First-principles data

TlHIBr in Ima2 by rVV10 → energy of mixing from TlHBr2 and TlHI2 in the I4/mcm structure 1.864 meV/atom